Simulation summary

ScNb2B6 (space group P6/mmm) | DFT (PBEsol) | average volume per atom 9.2 Å³/atom
Cs2HgBr (space group Cmcm) | PET-MAD-S 1.6 (machine-learned potential) | average volume per atom 50.8 Å³/atom
Ca3Ag2 (space group Immm) | hybrid DFT (HSE06) | average volume per atom 30.4 Å³/atom
NaLuO2 (space group P63/mmc), external pressure of 2 GPa | DFT (PBEsol) | average volume per atom 12.9 Å³/atom
Pt2ZrS3Se3 (space group P3m1), at 2 GPa | optB86b-vdW | average volume per atom 20.0 Å³/atom
MgHgZn2Se4 (space group P-4m2) | r2SCAN+SOC | average volume per atom 25.1 Å³/atom
Ru2Si (space group Fm-3m), external pressure of 8 GPa | CHGNet 0.3.0 (machine-learned potential) | average volume per atom 14.7 Å³/atom
SrAl2C2 (space group P-3m1) | DFT (r2SCAN) | average volume per atom 14.1 Å³/atom